Computed values

Compound, Case, Method, Remark, Result
P4/mcc TaTe4(100) on P63mc CdS(11-20), -, r²SCAN+rVV10, this method failed a lab check: work of separation, work of separation 0.42 J/m2
Sr₀.₈In₀.₂O₁.₁ gate dielectric on 4H-SiC, -, dielectric-dependent PBE0, a learned potential made the glass, calculated insulator bandgap Eg 4.165 eV
Mo₂N(101) (I4₁/amd) on GaSe(0001) (P6₃/mmc), -, r²SCAN+rVV10 with HSE06 band edges, this method failed a lab check: a barrier's change between two metals on one substrate, n-type Schottky barrier 1.48 eV; p-type Schottky barrier 0.31 eV
H in an interstitial site at the interface between Ti₅Si₃(0001) and the Si₀.₅Ge₀.₅(111) substrate, at a coverage of 0.63 × 10¹⁴ atoms cm⁻², DFT-r2SCAN, the contact is strongly strained; an idealized interface; this method failed its lab check, segregation energy from bulk Si₀.₅Ge₀.₅ -1.55 eV; segregation energy from bulk Ti₅Si₃ 0.68 eV
Mo(110) on VSi-terminated V₃Si(001) (A15 type), -, r²SCAN+rVV10, -, work of separation 5.18 J/m2; work of adhesion (limited to the metal's work of cohesion) 5.18 J/m2; angle of contact 58 degrees; interfacial separation 2.12 Å
Co(0001) on Ta-terminated TaN(101̄1) (tungsten carbide structure), -, r²SCAN+rVV10, this method failed its lab check, work of separation 4.49 J/m2; work of adhesion (limited to the metal's work of cohesion) 4.49 J/m2; angle of contact 40 degrees
Pbcn V2C(010) on R-3m MgAl2Se4(0001), -, r²SCAN+rVV10, -, shortest interfacial contact distance 1.95 Å; interface dipole potential step ΔV 0.58 eV
"a-SiO₂/largely crystalline HfO₂ with a dipole layer of mixed oxide, 50% Ge plus 50% Ti", -, r²SCAN with HSE06's opening, a learned potential made the glass, calculated band gap Eg of the slab 4.227 eV
"F-43m ZnSe(110) on P-4m2 AlInAs2(100) [zincblende (110)], fit 3", -, r²SCAN+rVV10, this method missed its lab check, VBM of the film relative to the substrate -0.69 eV; CBM of the film relative to the substrate -0.05 eV
Rh₂Sb contact on Ge(001), -, r²SCAN with HSE06 band edges, this method failed its lab check, n-type Schottky barrier 0.59 eV; p-type Schottky barrier 0.07 eV
TaN(112̄0) (P6̄2m) on TiO₂(100) (P4₂/mnm), -, r²SCAN+rVV10 with HSE06 band edges, this method failed a lab check: a barrier's change between two metals on one substrate, n-type Schottky barrier 0.55 eV; p-type Schottky barrier 2.83 eV
Nb5Si3 on AlGaN2(0001), -, r²SCAN with HSE06 band edges, this method failed its lab check, n-type Schottky barrier 1.79 eV; p-type Schottky barrier 2.39 eV
ZrGe(001) (Pnma) on MoO₃(100) (Pnma), -, r²SCAN+rVV10 with HSE06 band edges, this method failed a lab check: a barrier's change between two metals on one substrate, n-type Schottky barrier 0.27 eV; p-type Schottky barrier 2.94 eV
Pb(001) on Ta-terminated TaN(101̄2) (tungsten carbide structure), -, r²SCAN+rVV10, -, work of separation 2.16 J/m2; work of adhesion (limited to the metal's work of cohesion) 0.93 J/m2; angle of contact 0 degrees; interfacial separation 2.15 Å
GaSb(100) (F4̄3m) covered by YCuS₂(100) (Pnma), -, r²SCAN+rVV10 with HSE06 band edges, -, VBM of the film relative to the substrate -1.65 eV; CBM of the film relative to the substrate 0.39 eV
MgAl₂O₄(111) (Fd3̄m) covered by MoSe₂(0001) (P6₃/mmc), -, r²SCAN+rVV10 with HSE06 band edges, -, VBM of the film relative to the substrate 0.51 eV; CBM of the film relative to the substrate -5.35 eV